DFT results

We ran r²SCAN on Ag3Sn (space group Pmmn) (D0a, cell axes b < c < a, [001] uniaxial tensile loading, transverse and shear stresses relaxed) (remark: not checked against measurements; in r2SCAN an instability sets in before the peak) and found that its nominal tensile strain at the stress maximum is 20 %.